Computed values

orthorhombic C (Fmmm) by r2SCAN+rVV10 → ⟨q_Bader⟩(C) 0.00 e
trigonal MoV8Hf3 (P3m1) by r2SCAN → ⟨q_Bader⟩(Hf) 1.02 e, ⟨q_Bader⟩(V) -0.29 e, ⟨q_Bader⟩(Mo) -0.73 e
YSc3Ru2 (P4/mmm) by r2SCAN → ⟨q_Bader⟩(Y) -0.17 e, ⟨q_Bader⟩(Sc) 1.36 e, ⟨q_Bader⟩(Ru) -1.95 e
hexagonal Ti3C2Bi (P63/mmc) by r2SCAN → ⟨q_Bader⟩(Ti) 1.59 e, ⟨q_Bader⟩(C) -2.01 e, ⟨q_Bader⟩(Bi) -0.75 e
monoclinic Ac5LaP6 (C2/m) by r2SCAN+rVV10 → ⟨q_Bader⟩(La) 1.75 e, ⟨q_Bader⟩(Ac) 1.87 e, ⟨q_Bader⟩(P) -1.85 e
monoclinic Rb2CsAsF6 (P21/c) by r2SCAN → ⟨q_Bader⟩(Cs) 0.92 e, ⟨q_Bader⟩(Rb) 0.91 e, ⟨q_Bader⟩(As) 2.02 e, ⟨q_Bader⟩(F) -0.79 e
orthorhombic Zn2SiAs3 (Imm2) by r2SCAN → ⟨q_Bader⟩(Zn) 0.56 e, ⟨q_Bader⟩(Si) 1.43 e, ⟨q_Bader⟩(As) -0.85 e
monoclinic Tl3LiNa2I6 (C2/m) by r2SCAN+rVV10 → ⟨q_Bader⟩(Na) 0.87 e, ⟨q_Bader⟩(Li) 0.92 e, ⟨q_Bader⟩(Tl) 0.59 e, ⟨q_Bader⟩(I) -0.73 e